Simulation summary

Calculations on one HCl molecule in TiSi$_{2}$O$_{6}$ with an amorphous structure (at one cell's bottleneck, in a ring of 2 Ti, 4 Si and 6 O atoms, centred 1.8 Å from the nearest atom of the undisturbed glass, closest contact H to O 2.14 Å) with r²SCAN on r²SCAN+rVV10 geometries (remark: not checked against measurements; a learned potential made the glass; for the intact gas, which may also react with the glass) yield a barrier to permeation (highest point of the easiest path through the glass, relative to the free gas) of 1.70 eV.
With r²SCAN, we obtain for a Zn atom (bonded to 4 O and 1 H; to 4 O without the defect; 1.78 Å from the defect) at interstitial H (charge -1; as H on metal; nearest metals Zn at 1.7 Å, Zn at 1.8 Å, Zn at 1.9 Å, Ga at 3.5 Å and In at 3.5 Å) in amorphous In-Ga-Zn oxide (In:Ga:Zn = 2:1:3) (remark: not checked against measurements; a learned potential made the glass; usually not the lowest form at this charge; includes a lasting rearrangement of the glass; without the cell's charged background, about 0.2 eV higher per unit of positive charge; with the core hole its sign may differ) an initial-state Zn 1s binding-energy shift (relative to its element's mean in the defect-free film) of 0.31 eV and an initial-state Zn 1s binding-energy shift (relative to the same atom without the defect) of 0.61 eV.
Calculations on a surface Cu atom (bonded to 9 Cu, and to B of the adsorbate; level with the adsorbate-free surface's top heavy atom; one of 3 alike) beside reacted BI3 (split into BI (on Cu) and 2 × I (on Cu)) on bare Cu(111) slab (adsorbate coverage of 1.14 per nm²) with PBEsol ΔSCF on r²SCAN+rVV10 geometries (remark: its lab check passed, but had no case like this; other products may be lower) yield a core-level Cu 2p3/2 binding energy (from the Fermi level, calibrated to one measured line) of 933.04 eV and a core-level Cu 2p3/2 binding-energy shift (relative to the substrate's own line) of 0.23 eV.
Calculations on an In atom (neighbours O at 2.06, 2.15, 2.20 and 2.25 Å; H at 1.77 Å; nearest metal Zn at 3.03 Å; 1.77 Å from the defect) at an O vacancy with one H 2.6 Å away (charge -1; as H on metal; the missing O was bonded to 2 In and 2 Zn; the metals nearest to the vacant site are Zn at 1.6 Å, In at 1.9 Å, In at 2.1 Å, Zn at 2.5 Å and Zn at 3.5 Å) in non-crystalline In–Ga–Zn oxide with [In]:[Ga]:[Zn] = 2:1:1 with r²SCAN (remark: such values missed their lab check, which had only other elements; a learned potential made the glass; metals trap two of the electrons, and in HSE06 such forms are almost never as stable as charge +1) yield a quadrupole coupling C_Q of ¹¹⁵In of 244 MHz and a field-gradient asymmetry η of 0.72.
Calculations on the complex formed by substitutional S on the O site and substitutional S on the O site in monoclinic hafnium dioxide (charge +1, spin 1/2, on the O site with 3 Hf at a mean 2.08 Å and the O site with 3 Hf at a mean 2.08 Å, about C1 symmetry, nucleus: O with 3 Hf at 2.08 to 2.12 Å, 2.6 Å from the atom with the most spin) with DD-PBE0 on HSE06 geometries (remark: this charge is never the stable one) yield an isotropic ¹⁷O hyperfine coupling a of -15.1 MHz, an axial ¹⁷O hyperfine coupling b (A∥ = a + 2b) of -6.59 MHz, a quadrupole coupling eQVzz/h of ¹⁷O of -1.12 MHz and a net spin on the atom (in its Voronoi cell) of 0.041 electrons.
With TASK, we obtain for interstitial O near the interfaces of the Si(110)/SiO$_{2}$/HfO$_{2}$ stack (4.0 Å into the amorphous HfO2 from interface 3, the second interface of SiO2 with HfO2, bonded to 2 Hf + 1 O at charge 0, bonded to 3 Hf at charge -2) (remark: one site in one model; shallow levels aren't counted; the defect moves or rebonds away from this site; its depth differs with its charge) a stable charge across the gap of Si of -2 e.
Calculations on t-phase Hf$_{0.5}$Zr$_{0.5}$O$_{2}$ (space group P42/nmc) with 9.38 cation% La and 9.38 cation% V (no applied stress, one SQS realization with cell contents Hf$_{13}$Zr$_{13}$La$_{3}$V$_{3}$O$_{64}$) with GGA-PBEsol (remark: not checked against measurements; the tetragonal cell is distorted, and is tetragonal only on average) yield a shortest edge of the pseudocubic cell of 5.112 Å, a middle edge of the pseudocubic cell of 5.146 Å and a longest edge of the pseudocubic cell of 5.199 Å.
Calculations on the etch reaction FeF3(s) + CH4(g) → FeF2(CH3)(g) + HF(g) of bulk FeF3 (R-3c) with r²SCAN+rVV10 yield an overall reaction energy per atom removed of 4.07 eV.
Calculations on a dangling bond on Si back-bonded to one Ge, one O and one Si near the interface between SiO$_{2}$ and Si$_{0.5}$Ge$_{0.5}$(001) strained to the Si lattice (0.7 Å into the Si0.5Ge0.5 from interface 2, total charge -1, reaction: Si-H + H in a bond of the channel → bare Si + H2) with r²SCAN (remark: one path at one site in one model; the bonds that change differ from those named; the products have a lower arrangement; the same calculation in HSE06 missed its lab check) yield an energy of the final state relative to the neutral dangling bond alone, H2 in the gas and an electron at the conduction edge of Si0.5Ge0.5 of 0.70 eV.
Calculations on the silylation channel of the gas-phase MoO$_{2}$I$_{2}$ + Si$_{2}$Cl$_{6}$ reaction leading to MoO$_{2}$(SiCl$_{3}$)I + SiCl$_{3}$I with r²SCAN-D4//ωB97X-D3(BJ) (remark: not checked against measurements; a species has a lower, rearranged form) yield a reaction enthalpy at 298 K of 58.0 kJ/mol.
Calculations on a Zn atom (bonded to 4 O; to 5 O without the defect; 2.72 Å from the defect) at an O vacancy (charge 0; the missing O was bonded to 2 Ga and 1 Zn; nearest metals Ga at 1.5 Å, Ga at 1.6 Å, Zn at 2.7 Å, Ga at 3.0 Å and Ga at 3.5 Å) in non-crystalline In–Ga–Zn oxide with [In]:[Ga]:[Zn] = 1:4:1 with HSE06 on r²SCAN geometries (remark: such values missed their lab check; a learned potential made the glass) yield a quadrupole coupling C_Q of ⁶⁷Zn of 27.3 MHz.
Calculations on Mo thermal ALD on Mo(110) with Mo(C$_{6}$H$_{6}$)(CO)$_{3}$ as the precursor and H$_{2}$O as the co-reactant (doses: 10 Pa for 2 s then 100 Pa for 10 s, with 5 s purges) with a mean-field microkinetic model on r²SCAN+rVV10//rev-vdW-DF2 (worse than guessing on published processes) (remark: this model missed its lab check; the model has no sink for the precursor's carbon, so any that stays limits growth; saturation is unsure, as dense layers rebuild the surface; no growth of Mo, with solid MoC favoured; that may be false, as this functional puts deposition too far uphill) yield a net Mo growth per cycle (300 °C) of 0.033 atoms/nm².
With rev-vdW-DF2, we obtain for the band of the rock of NH2 bonded to Si (mixed with the Si-N stretch of NH2 bonded to Si; the higher in wavenumber of 2 such; 4 modes per cell) at the reacting site after the step N-H* + MoF6 → N-MoF5* + HF on β-Si$_{3}$N$_{4}$(0001) surface terminated with 6.0 NH$_{2}$ and 6.0 NH per nm² (slab model with a cell area of 1.5 nm²) (remark: such values missed their lab check in r2SCAN+rVV10; other bonds also changed, which the equation doesn't show; the product may have lower forms) a harmonic wavenumber (intensity-weighted mean) of 879 cm-1.
With rev-vdW-DF2, we obtain for the reaction Ti(CH3NCH2)(N(CH3)2)* → Ti(N(CH3)2)* + CH3NCH2* on Si/Ti-terminated Ti5Si3(0001) (remark: this method puts whole depositions too far uphill; the program warned about an electronic state) a reaction energy (each species adsorbed separately) of 0.35 eV.
With r²SCAN, we obtain for substitutional Sn on the Zn site in ordered ZnSe$_{0.25}$S$_{0.75}$ (P$\bar{4}$3m) (ordered phase of the alloy) a distance from the Sn atom to its nearest neighbour, S (charge +2) of 2.41 Å and a displacement of the Sn atom from the lattice site (charge +2) of 0.04 Å.
Calculations on an O atom (neighbours Ga at 1.80 Å (which has 4 O), Ga at 1.85 Å (5 O), Ga at 1.93 Å (5 O)) in amorphous oxide of In and Ga in the atomic ratio 1:5 (melt-quench model no. 1, without defects, 1 eV smearing, energy calibration from the experimental ZnO peak position) with r²SCAN with a full core hole (remark: such values missed their lab check; a learned potential made the glass) yield an onset of the O K-edge absorption (where the cross-section reaches 0.25 Mb) of 533.11 eV, a centroid of the O K-edge absorption (over 528 to 548 eV) of 539.28 eV, a peak energy of the O K-edge absorption (1st of 3 peaks) of 534.9 eV, a peak energy of the O K-edge absorption (2nd of 3 peaks) of 537.2 eV and a peak energy of the O K-edge absorption (3rd of 3 peaks) of 538.5 eV.
With r²SCAN+rVV10, we obtain for the reaction Co* + 2 Cl* + 2 CH3CN(g) → CoCl2(CH3CN)2(g) at the added Co atom (originally bonded to 4 Cl) on (10$\bar{1}$4) CoCl$_{2}$ with one additional CoCl$_{2}$ unit (in-plane supercell area: 1.49 nm2) (remark: not checked against measurements) an overall reaction energy per atom removed of -0.56 eV.
With detailed balance with unit sticking on rev-vdW-DF2, we obtain for AlH2Cl adsorbed on Al-terminated Ni2Al3(10-11) (remark: this method missed its lab check on binding energies) a log10 of the desorption rate constant in s⁻¹ (200 °C) of -7.1, a log10 of the desorption rate constant in s⁻¹ (300 °C) of -3.0 and a log10 of the desorption rate constant in s⁻¹ (400 °C) of -0.1.
Calculations on H$_{3}$PO$_{4}$-mediated Ti–O bond scission in the TiO$_{2}$ model cluster Ti(OH)$_{3}$-OTi(OH)$_{3}$ in water (1 further explicit water, [etchant] = 1 M, path with the metal binding the incoming group first) with LC-ωPBE-D3(BJ)/SMD//B3LYP-D4 (remark: this method missed its lab check; includes the metal's uptake of water; the metal may hold too few waters; forms with a further bridge, which can be much lower, were left out) yield a Gibbs energy of the reactant complex relative to the separated reactants (25 °C) of -9.8 kJ/mol, a Gibbs energy of the first transition state relative to the separated reactants (Ti-O forms, 25 °C) of -5.8 kJ/mol, a Gibbs energy of the first intermediate relative to the separated reactants (with the bond whole and a new group other than water on the metal, 25 °C) of -43.8 kJ/mol, a Gibbs energy of the second transition state relative to the separated reactants (H transfer, 25 °C) of 3.5 kJ/mol, a Gibbs energy of the second intermediate relative to the separated reactants (with the bond whole and a new group other than water on the metal, 25 °C) of -26.7 kJ/mol and a Gibbs energy of the third transition state relative to the separated reactants (Ti-O forms, 25 °C) of 0.3 kJ/mol.
With RPBE//r²SCAN+rVV10, we obtain for the reaction Zr(HCOO)4* → Zr vacancy + Zr(HCOO)4(g) at a top Zr atom (originally bonded to 6 F; already out on the surface, 6.4 Å from its lattice site) on fluorinated ($\bar{1}$11) surface of monoclinic ZrO$_{2}$ with 18.0 F atoms per nm² (rebuilt surface structure, A$_{cell}$ = 1.33 nm²) (remark: not checked against measurements; the last uptake includes an O atom's return to its site; the surface has many rebuilt forms, and lower ones may exist; the surface is metastable, as it has a lower form) a desorption energy of the etch product of 0.81 eV.
Calculations on HBr-mediated Ga–As bond scission in the GaAs model cluster Ga(OH)$_{2}$(H$_{2}$O)-AsH$_{2}$ in water (3 more waters included explicitly, 1 mol dm⁻³ etchant with its components already associated, metal first takes up the new ligand) with ωB97M-V/SMD//B3LYP-D4 (remark: this method missed its lab check; includes the metal's uptake of water; the metal may hold too few waters) yield a Gibbs energy of the second intermediate relative to the separated reactants (with the bond whole and a new group other than water on the metal, 25 °C) of -13.2 kJ/mol.
With GGA-PBEsol, we obtain for S substituting for Al at the Σ3 (112)[1$\bar{1}$0] symmetric tilt grain boundary of L1₂ Al$_{3}$Sc (areal solute density 0.61 atoms/nm²) (remark: not checked against measurements) a segregation energy from the same sort of site in bulk Al3Sc (negative if bound) (most stable site) of -1.39 eV.
Calculations on gaseous IrCp(NCMe) (name: (acetonitrile)(cyclopentadienyl)iridium) with binary-encounter-Bethe (BEB) theory on Hartree-Fock orbitals with an ωB97M-V threshold (remark: not checked against measurements) yield a total electron-impact ionization cross section at 50 eV of 21.1 Å², a total electron-impact ionization cross section at 70 eV of 22.4 Å², a total electron-impact ionization cross section at 100 eV of 21.9 Å², a total electron-impact ionization cross section at 200 eV of 17.6 Å², a total electron-impact ionization cross section at 500 eV of 10.4 Å² and a total electron-impact ionization cross section at 1000 eV of 6.36 Å².
Calculations on the ligand transfer F* + TiCl4 → Cl* + TiFCl3, which hands Cl to the added Al atom (originally bonded to 5 F; already with 2 Cl in place of as many F) on alpha-AlF$_{3}$ (01$\bar{1}$2) slab with one surplus AlF$_{3}$ formula unit on the surface (in-plane supercell area: 1.92 nm2) with HSE06-D3(BJ)//r²SCAN+rVV10 (remark: not checked against measurements) yield an adsorption energy before reaction (negative if bound) of -1.59 eV.
With r²SCAN, we obtain for the recoil ejection of Al from the surface of clean α-Al$_{2}$O$_{3}$(0001) surface (kicked atom Al, the highest in the slab, with 3 Al-O bonds to the surface, launched at 50° to the outward surface normal, azimuth random among open directions, cell area 1.37 nm², 0 K) (remark: not checked against measurements) a frozen-atom removal energy (to take neutral Al far away with every atom frozen) of 14.37 eV.
With LAK on r²SCAN geometries, we obtain for an O atom (bonded to 1 In and 2 Ga; 2.55 Å from the defect) at an O vacancy with one H 3.6 Å away (charge -1; as H on metal; the missing O was bonded to 2 In and 1 Zn; the metals nearest to the vacant site are Zn at 1.4 Å, Ga at 1.5 Å, In at 2.4 Å, Zn at 2.9 Å and Zn at 3.5 Å) in amorphous InGaZnO$_{4}$ cooled from the melt at 3 K/ps (remark: such values missed their lab check; a learned potential made the glass; metals trap two of the electrons, and in HSE06 such forms are almost never as stable as charge +1) a quadrupole coupling C_Q of ¹⁷O of 4.97 MHz.
Calculations on interstitial W in MgAl2O4 spinel (Fd-3m) (with the pure elements as reservoirs) with rev-vdW-DF2 with HSE06 band edges (remark: a lower state may be missing; an unsure finite-size correction; not checked against measurements) yield a formation energy with Fermi level in mid gap of 8.30 eV and a most stable charge with Fermi level in mid gap of 3 e.
With RPBE, we obtain for Ti in place of Al at the Σ = 9 (221) symmetric tilt grain boundary (tilt axis [1$\bar{1}$0]) in CsCl-type RuAl (1 solute atom per 0.80 nm²) (remark: not checked against measurements; the fracture surfaces are metastable) a Rice-Wang change in the work of separation per solute atom (negative if embrittling) (solute at its most stable site on either fracture surface) of -0.05 eV.
Calculations on gaseous SbH2Cl (name: chlorodihydridoantimony) with G0W0@ωB97X-D3(BJ)//ωB97X-D3(BJ) (remark: not checked against measurements) yield a binding energy of occupied level 2 (counted from the highest, with levels of like energy grouped) of 11.4 eV, a binding energy of occupied level 3 (counted from the highest, with levels of like energy grouped) of 12.1 eV, a binding energy of occupied level 4 (counted from the highest, with levels of like energy grouped) of 13.2 eV, a binding energy of occupied level 5 (counted from the highest, with levels of like energy grouped) of 13.2 eV, a binding energy of occupied level 6 (counted from the highest, with levels of like energy grouped) of 18.8 eV and a binding energy of occupied level 7 (counted from the highest, with levels of like energy grouped) of 24.9 eV.
Calculations on substitutional Ba on the Zn site in cubic zinc(II) sulfide with DD-RSH-CAM (remark: a charge may not be stable) yield an emission width at 300 K (electron capture at charge +1) of 0.48 eV.
Calculations on an In atom (bonded to 5 O at 2.06 to 2.31 Å) (the higher in coupling of 2 such) in non-crystalline In–Ga–Zn oxide with [In]:[Ga]:[Zn] = 4:1:1 (pristine, quenched model 5) with r²SCAN (remark: such values missed their lab check, which had only other elements; a learned potential made the glass) yield a quadrupole coupling C_Q of ¹¹⁵In of 425 MHz and a field-gradient asymmetry η of 0.20.
Calculations on the polar Pca2₁ phase of ZrO$_{2}$ with 6.25 cat.% In and compensating vacancies on 1.56% of O sites (biaxially strained (-2%) (111) film, single Zr$_{30}$In$_{2}$O$_{63}$ SQS, coherent polarization reversal, O-crossing path through Pbcm (cation planes traversed)) with DFT-LDA (remark: the same calculation in r2SCAN+rVV10 missed its lab check; real films switch at far lower fields) yield an intrinsic coercive field from the path's steepest slope (forward) of 17.6 MV/cm and an intrinsic coercive field from the path's steepest slope (backward) of 13.9 MV/cm.